Calculated properties

MnCoSi in #62 / PBEsol / net magnetization: 1.10 μB/atom
HfTiC2 in P4/mmm, (110) surface, 4.5 Å film / r2SCAN (remark: doubtful: it includes the strain energy of another functional's geometry) / specific surface energy: 1.82 J/m^2
beta-Ge3N4 in #176, (0001) face, 7.7 Å thick / HSE06@PBE / calculated electronic band gap: 2.05 eV
ordered MoS1.5Se0.5 in #164, V_Mo^× (next to 3 S and 3 Se), supercell of 36 atoms / LDA / M_tot per cell: 0.000 μB / largest atomic spin magnetic moment: 0.000 μB
ThCr2Si2-type LaNi2As2, (101) face, 11.4 Å thick / r2SCAN / specific surface energy: 1.01 J/m^2
Al3In2GaTe3Se3, two-dimensional structure / HSE06@PBE / calculated electronic band gap: 2.58 eV
BN in #187, C_N (site 2 of 2), 1/18 substitution / rev-vdW-DF2 / M_tot per cell: 0.999 μB / largest atomic spin magnetic moment: 0.277 μB
HfZrO4 in Pmmn, (010) surface, 3.6 Å film / r2SCAN / specific surface energy: 1.08 J/m^2
Si3H, sheet / HSE06 / calculated widest gap in the density of states around EF: 1.533 eV / calculated gap between the highest occupied and lowest unoccupied levels: 1.533 eV
PbGe2SeTe2 in #156, V_Te^× (6-fold site), 24-atom supercell, referenced to the pure elements / PET-OMAD-S (machine-learned potential) / defect formation enthalpy ΔHf: 2.09 eV
Na2LiGa3S3Se3 in #157 / PBE / K0: 44 GPa
ZrB2, (11-20)-oriented slab, ~9 Å thick, outermost Zr replaced by Hf / r2SCAN+rVV10 / vacuum work function: 4.36 eV
Nb3B2 in #127, (100) face, 6.2 Å thick / PBEsol / specific surface energy: 3.47 J/m^2
ZrSe2, two-dimensional structure / RPBE / calculated electronic band gap: 0.42 eV
chalcopyrite CdSiAs2 in #122 / PBEsol / enthalpy of formation: -0.10 eV/atom [experimental value: formation enthalpy -0.193 eV/atom]
cristobalite-like GeSe2 in #122, (110) face, 14.3 Å thick / PBE / calculated lowest direct bandgap: 1.364 eV [experimental value: bulk GeSe2 (P21/c): band gap 2.5 eV (crystalline)]